| formula | space group | system | functional | remark | result |
|---|---|---|---|---|---|
| hafnia | Pca21, #29 | lanthanum-tantalum pair (LaHf–TaHf), charge +1, spin 1/2, about C1 symmetry, nucleus: Hf with 7 O at 2.02 to 2.24 Å, 2.09 Å from the atom with the most spin | HSE06 | a lower, rearranged state exists; the electron may be partly the host's own | net spin on the atom (in its Voronoi cell) -0.013 electrons; net s spin on the atom (in its PAW sphere) -0.001 electrons; net d spin on the atom (in its PAW sphere) -0.012 electrons |
| 3C-silicon carbide | F-43m, #216 | manganese at the silicon position (MnSi), 3C polytype, charge 0, spin 3/2, about Cs symmetry, nucleus: C with 3 Si at 1.85 to 1.89 Å and 1 Mn at 1.97 Å, 1.97 Å from the atom with the most spin | r2SCAN on HSE06 geometries | - | net spin on the atom (in its Voronoi cell) -0.055 electrons |
| cubic gallium phosphide | - | nitrogen-vacancy pair (NP–VGa), charge -2, spin 1/2, about C1 symmetry, nucleus: P with 3 Ga at 2.34 to 2.37 Å, with the most spin | PBEsol on HSE06 geometries | - | net spin on the atom (in its Voronoi cell) 0.307 electrons |
| monoclinic ZrO2 | P21/c | Sc on Zr's site, charge +1, spin 1, about C1 symmetry, nucleus: Sc with 7 O at 2.10 to 2.22 Å, part of the defect, 2.16 Å from the atom with the most spin | DD-PBE0 on HSE06 geometries | a lower, rearranged state exists | net spin on the atom (in its Voronoi cell) -0.015 electrons |